Computed values

gaseous RhCp(cod)⁻, doublet, anion of: (1,5-cyclooctadiene)(cyclopentadienyl)rhodium
functional: ωB97X-D3(BJ)
remark: the ion is at best metastable
zero-point energy: 7.157 eV

gaseous AlCl(NMe2)2⁺, doublet, cation of: chlorobis(dimethylamido)aluminium
functional: ωB97X-D3(BJ)
zero-point energy: 4.532 eV

gaseous GaCl2(StBu), name: (tert-butanethiolato)dichlorogallium
functional: ωB97X-D3(BJ)
zero-point energy: 3.476 eV

gaseous FeCp(SiH3)(CO)⁺, doublet, rearranged, cation of: carbonyl(cyclopentadienyl)(silyl)iron
functional: ωB97X-D3(BJ)
remark: a ground state's spin is unsure
zero-point energy: 3.299 eV

gaseous Al(iPr)3⁺, doublet, cation of: triisopropylaluminium
functional: ωB97X-D3(BJ)
zero-point energy: 7.590 eV

gaseous MoCpH(CO)⁻, doublet, anion of: carbonyl(cyclopentadienyl)hydridomolybdenum
functional: ωB97X-D3(BJ)
remark: a ground state's spin is unsure
zero-point energy: 2.666 eV

gaseous Mo(NtBu)(NMe2), name: (tert-butylimido)(dimethylamido)molybdenum
functional: ωB97X-D3(BJ)
zero-point energy: 5.677 eV

gaseous Be(OH)2⁺, doublet, cation of: dihydroxoberyllium
functional: ωB97X-D3(BJ)
zero-point energy: 0.679 eV
lowest harmonic wavenumber: 137 cm-1
highest harmonic wavenumber: 3995 cm-1

gaseous Ga(SiMe3)Cl2⁺, doublet, cation of: dichloro(trimethylsilyl)gallium
functional: ωB97X-D3(BJ)
zero-point energy: 3.098 eV

gaseous GaBr3(NCMe)⁺, doublet, cation of: (acetonitrile)tribromogallium
functional: ωB97X-D3(BJ)
zero-point energy: 1.367 eV

gaseous Te(NH2)(NEtMe)⁻, doublet, anion of: amido(ethylmethylamido)tellurium
functional: ωB97X-D3(BJ)
zero-point energy: 3.623 eV

gaseous Sn(SH)2⁺, doublet, cation of: bis(sulfanyl)tin
functional: ωB97X-D3(BJ)
zero-point energy: 0.504 eV
lowest harmonic wavenumber: 93 cm-1
highest harmonic wavenumber: 2725 cm-1

gaseous SiH2(PH3)⁻, doublet, anion of: dihydrido(phosphine)silicon
functional: ωB97X-D3(BJ)
zero-point energy: 1.027 eV
lowest harmonic wavenumber: 51 cm-1
highest harmonic wavenumber: 2459 cm-1

gaseous IrCl3(OH)⁻, triplet, anion of: trichloro(hydroxo)iridium
functional: ωB97X-D3(BJ)
zero-point energy: 0.486 eV
lowest harmonic wavenumber: 51 cm-1
highest harmonic wavenumber: 3798 cm-1

gaseous GaMeCl2⁻, doublet, anion of: dichloro(methyl)gallium
functional: ωB97X-D3(BJ)
zero-point energy: 1.018 eV
lowest harmonic wavenumber: 101 cm-1
highest harmonic wavenumber: 3134 cm-1

gaseous La(NH2)3⁺, doublet, cation of: triamidolanthanum
functional: ωB97X-D3(BJ)
zero-point energy: 1.962 eV